Simulation summary

MgCd3O4 [Amm2, no. 38], (010) facet, film 4.3 angstroms in thickness by PBE+D3(BJ) → work function 5.23 eV
MgZnSe2 [P3m1, no. 156], (11-20) facet, film 4.1 angstroms in thickness by AM05 → ionization potential (IP) 6.28 eV
t-Te, (0001) facet, film 4.0 angstroms in thickness by DFT (LDA) → work function 4.44 eV [measured: Te (P3121): work function = 4.7 eV (contact potential)]
ScFe2 [Fd-3m, no. 227], Ta_Sc, sublattice concentration 1/8 by rev-vdW-DF2 (remark: doubtful: it includes the strain energy of another functional's geometry) → substitutional energy 0.30 eV
InBi, (100)-oriented slab, ~12 Å thick, outermost Bi replaced by P by DFT-PBEsol → work function 4.25 eV
ZrN [I4/mmm, no. 139], neutral H_i, biaxially strained by -3% in the (001) plane, supercell of 32 atoms, zirconium-rich by DFT-PBE → defect formation energy 1.68 eV
SnSi4GeC4 [Cm, no. 8] by DFT-PBE → D_calc 4.378 g/cm³, average nearest-neighbor distance ⟨d_NN⟩ 1.977 angstrom, unit cell dimension a 17.54 angstrom, cell parameter along the b axis 3.271 angstrom, cell length c 4.827 angstrom, conventional unit-cell parameter β 105.4 deg
LaYO3 [P-3m1, no. 164], (11-20) facet, film 7.6 angstroms in thickness by DFT-PBE → conduction band minimum below the vacuum level 0.68 eV
PbSn4SeTe4 [Fmm2, no. 42], Bi_Te (site 2 of 4), sublattice concentration 1/12 by DFT-PBE (remark: doubtful: the k-mesh, or the interpolation on it, may be too coarse) → unit cell dimension a 6.290 angstrom, cell parameter along the b axis 6.420 angstrom
NaHg [Cmcm, no. 63], Cd_Na (14-fold site), doped with 6.25% cadmium by DFT-PBE → average DOS within approximately ±0.4 eV of the Fermi level 0.388 states/eV per atom
Zn2SSe [P3m1], neutral S vacancy (site 3 of 3), 36-atom cell, from the pure elements by PET-OMat-S (machine-learned potential) → defect formation energy 3.55 eV
vulcanite CuTe [Pmmn, no. 59], nanosheet, 1L nanosheet by DFT (LDA) → calculated band gap E_g 0.00 eV
RbO [Immm], (100) surface, 12.5 Å film by DFT-PBEsol → calculated E_g^dir 1.018 eV
Cs2Ga2Te3S [P1, no. 1] by DFT-PBE → heat of formation -0.82 eV/atom
Ga3Al2Sb5 [I-4m2], (100) surface, 4.4 Å film by PBE+D3(BJ) → conduction band minimum below the vacuum level 3.70 eV
WSnS4 [P-6m2, no. 187] by PBE+D3(BJ) → calculated band gap E_g 0.00 eV